DFT results

| crystal | space group | case | method | remark | electron effective mass [m_e] | expt. |
|---|---|---|---|---|---|---|
| InF | Fm-3m, cubic | - | r2SCAN+rVV10 | - | 0.17 | - |
| Si<sub>2</sub>GeO<sub>6</sub> | C2, monoclinic | +1.6% biaxial strain in the (001) plane | vdW-DF-C09 | - | 0.62 | - |
| RbLiSO<sub>4</sub> | P6<sub>3</sub>, hexagonal | - | r²SCAN | - | 0.57 | - |
| GaAlAs2 | Cm | - | vdW-DF-cx | - | 0.07 | - |
| 10H-SiC | P3m1, trigonal | at 10 GPa | GGA-PBE | - | 0.48 | SiC (α, P63mc) at ambient pressure: electron mass = 0.6 m_e (averaged effective mass) |
| Pb<sub>2</sub>CdI<sub>6</sub> | P3m1, trigonal | - | GLLB-SC | - | 0.67 | - |
| Sc<sub>5</sub>InAlN<sub>7</sub> | Cm, monoclinic | -2.4% biaxial strain in the (001) plane | GGA-PBEsol | - | 0.42 | - |
| LiGaO<sub>2</sub> | P4/mmm, tetragonal | +1.6% uniaxial strain along [001], other dimensions held | LAK | - | 0.20 | - |
| Mg<sub>4</sub>ZrSnO<sub>8</sub> | P2/m, monoclinic | +1.5% biaxial strain in the (001) plane | GGA-PBEsol | - | 0.40 | - |
| W4S7Se | P3m1 | -3% uniaxial strain along [11-20], other dimensions held | optB88-vdW | doubtful | 0.55 | - |
| MoW3S2Se6 | - | sheet, -1% biaxial strain in its plane | GGA-PBE | - | 1.19 | - |
| TiSiO<sub>4</sub> | C2, monoclinic | +2% biaxial strain in the (010) plane | optB88-vdW | doubtful | 2.07 | - |